Calculated properties

Within phonons alone in r2SCAN, at 300 K, LaZn12Al (Fm-3c) (spin-orbit: if heavy) is found to have a r2SCAN electron-phonon resistivity at 300 K, SOC-corrected where applicable of 23.16 μΩ-cm and an electronic mean free path ℓ at T = 300 K from r²SCAN, with any spin–orbit coupling correction included of 10.2 nm.